DFT results

[the study of a defect (r²SCAN, against HSE06's band edges)] VAl2CuN4 [Pmn2_1], Be substituting for Al: formation energy of the defect with the Fermi level at mid-gap, under growth conditions that favour it = 0.25 eV
[the study of a defect (r²SCAN, against HSE06's band edges)] ZnMg3O4 [Pm-3m], Li substituting for Mg: formation energy of the defect with the Fermi level at mid-gap, under growth conditions that favour it = -0.62 eV